Simulation summary

## Co₂Fe₂BC [#6]
PET-OMat-S (machine-learned potential) results
remark: without LO-TO splitting
highest phonon wavenumber at q = 0 (without LO–TO splitting): 694 1/cm

## Mo₂Te₃S, 2D form, +2.4% biaxial strain in its plane
GGA-PBEsol results
remark: without LO-TO splitting
highest phonon wavenumber at q = 0 (without LO–TO splitting): 370 1/cm

## Zn3S2Se [P3m1], -1.2% biaxial strain in the (11-20) plane
GGA-PBE results
remark: without LO-TO splitting
highest phonon wavenumber at q = 0 (without LO–TO splitting): 325 1/cm

## GaAlN₂ [#156], -2% biaxial strain in the (11-20) plane
PET-MAD-S 1.6 (machine-learned potential) results
remark: without LO-TO splitting
highest phonon wavenumber at q = 0 (without LO–TO splitting): 742 1/cm

## Ti₂ZrSr₃O₉ [#123]
rigid-ion Morse (force field) results
remark: without LO-TO splitting
highest phonon wavenumber at q = 0 (without LO–TO splitting): 1021 1/cm

## Ta₂LaLuO₈ [#3]
SevenNet-l3i5 (machine-learned potential) results
remark: without LO-TO splitting
highest phonon wavenumber at q = 0 (without LO–TO splitting): 780 1/cm

## WVO₅ [#107]
CHGNet 0.3.0 (machine-learned potential) results
remark: without LO-TO splitting
highest phonon wavenumber at q = 0 (without LO–TO splitting): 1009 1/cm

## hcp Ru [P63/mmc]
GFN1-xTB (tight binding) results
remark: without LO-TO splitting
highest phonon wavenumber at q = 0 (without LO–TO splitting): 198 1/cm